Computed values

compound  system  theory  remark  shift of the vacuum level from the unmodified surface (against the potential deep in the slab) [eV]
restructured a-Si3N4 with NH2 and NH groups after substituting F for 1.7 NH2 groups per nm²  1.16 nm² cell  r²SCAN+rVV10  one patch of a glass that a learned potential made  0.42
F-capped α-cristobalite SiO2 (101) facet (4.9 F per nm²) further modified by swapping out single O atoms for 2 F each at a density of 1.8 swaps per nm²  1.63 nm² cell  HSE06//r²SCAN+rVV10  -  0.07
initially clean α-MoO3(010) surface after adsorption of 10.8 HF molecules per nm²  1.29 nm² cell  rev-vdW-DF2//r²SCAN+rVV10  a rebuilt layer, which a real surface needn't reach; the slab may be too thin  -0.57
reconstructed hydroxylated hexagonal La2O3(0001) (OH-terminated) with 0.8 OH/nm² replaced by Cl  1.20 nm² cell  rev-vdW-DF2//r²SCAN+rVV10  -  0.26
AlN(10-10), with one F on each top Al and one H on each top N, after adsorbing 8.6 HF per nm²  0.93 nm² cell  HSE06//r²SCAN+rVV10  a rebuilt layer, which a real surface needn't reach  -1.10
pristine monoclinic HfO2(-111) slab after swapping 3.1 O atoms per nm² for 2 Br atoms each  1.31 nm² cell  r²SCAN+rVV10  -  1.12
initially bare bixbyite Y2O3(111), after adsorbing 0.5 HF per nm²  1.94 nm² cell  HSE06//r²SCAN+rVV10  -  -0.15
initially bare amorphous InGaZnO4 surface after substitution of 2 Cl for each of 3.4 O atoms per nm²  1.16 nm² cell  HSE06//r²SCAN+rVV10  a rebuilt layer, which a real surface needn't reach; one patch of a glass that a learned potential made  0.46
initially bare monoclinic ZrO2(-111), after adsorbing 10.5 HF per nm²  1.33 nm² cell  RPBE//r²SCAN+rVV10  a rebuilt layer, which a real surface needn't reach  0.21
hydroxylated α-Al2O3(0001) with 15.3 × 10¹⁴ bridging OH cm⁻², after replacing 5.1 × 10¹⁴ OH cm⁻² by Br  1.37 nm² cell  HSE06//r²SCAN+rVV10  a rebuilt layer, which a real surface needn't reach  3.83
fluorinated wurtzite ZnO(0001) (5.6 bridging F/nm²) after adsorption of 3.7 HF/nm²  1.08 nm² cell  HSE06//r²SCAN+rVV10  a rebuilt layer, which a real surface needn't reach; the polar slab has an unscreened field  -0.87
Si(100)-(2×1), with one Cl on each dimer atom, after replacing 6.8 Cl per nm² by F  1.18 nm² cell  r²SCAN+rVV10  this method missed its lab check on level shifts  0.53
restructured amorphous Ta2O5 surface bearing OH groups following uptake of 3.1 HF per nm²  1.27 nm² cell  rev-vdW-DF2//r²SCAN+rVV10  one patch of a glass that a learned potential made  0.40
hydroxylated β-Ga2O3(010) surface (5.8 terminal OH nm⁻², 5.8 bridging OH nm⁻²) after substitution of Cl for 11.6 OH nm⁻²  1.37 nm² cell  RPBE//r²SCAN+rVV10  a rebuilt layer, which a real surface needn't reach  1.53
fluorinated rutile SnO2(110) with 4.7 terminal F/nm² and 4.7 bridging F/nm², plus 3.1 adsorbed HF/nm²  1.29 nm² cell  rev-vdW-DF2//r²SCAN+rVV10  a rebuilt layer, which a real surface needn't reach; sensitive to the slab's thickness  -0.08
a rearranged form of fluorinated rutile TiO2(110), with terminal F and bridging F, after replacing 3.5 O per nm² by 2 F each  1.15 nm² cell  RPBE//r²SCAN+rVV10  a rebuilt layer, which a real surface needn't reach; sensitive to the slab's thickness  0.34
4H-SiC(0001), with one H on each top Si atom, after replacing 3.1 H per nm² by F  0.98 nm² cell  HSE06//r²SCAN+rVV10  on the hexagonally stacked one of this polytype's two terraces; r2SCAN+rVV10 missed its lab check on level shifts  0.60
Si0.5Ge0.5(100)-(2×1), with one H on each dimer atom, after adsorbing 13.1 O per nm²  1.23 nm² cell  rev-vdW-DF2//r²SCAN+rVV10  a rebuilt layer, which a real surface needn't reach; one random arrangement of the alloy; r2SCAN+rVV10 missed its lab check on level shifts  0.23
initially bare Ge(100), with buckled dimers (p(2×2)), after adsorbing 18.8 O per nm²  1.28 nm² cell  r²SCAN+rVV10  a rebuilt layer, which a real surface needn't reach; this method missed its lab check on level shifts  1.01
initially bare bixbyite In2O3(111), after adsorbing 6.8 HF per nm²  1.78 nm² cell  HSE06//r²SCAN+rVV10  a rebuilt layer, which a real surface needn't reach  0.12
hydroxylated MgO(111) (13.1 bridging OH/nm²) after OH → Cl exchange at 13.1 sites per nm²  0.92 nm² cell  rev-vdW-DF2//r²SCAN+rVV10  a rebuilt layer, which a real surface needn't reach  3.71
initially bare NiO(100) with 5.8 O per nm² removed and 2 Cl put in place of each  1.38 nm² cell  RPBE//r²SCAN+rVV10  a rebuilt layer, which a real surface needn't reach  1.50
initially bare diamond(100), with symmetric dimers (2×1), after adsorbing 11.9 H per nm²  1.01 nm² cell  RPBE//r²SCAN+rVV10  r2SCAN+rVV10 missed its lab check on level shifts; r2SCAN+rVV10's magnetism here may be an artefact  -2.04